First-principles data

Q: What does r²SCAN+rVV10 give for the band of the symmetric Ru-C stretch of CH bonded to two C and Ru (one mode per cell) at the reacting site before the step O-Ru(C5H5)* + H2O → O-Ru(OH)* + CpH (earlier: RuCp2 binds at O-H and loses Cp as CpH) on OH-terminated α-cristobalite SiO2(101) with 4.9 single Si-OH groups per nm² (cell area 1.6 nm²) (remark: such values missed their lab check in r2SCAN+rVV10; less sure, as it couples to atoms that were held)?
A: The harmonic frequency ω is 433 cm^-1 and the harmonic wavenumber ν̃ of the deuterated analogue (D instead of H) is 408 cm^-1.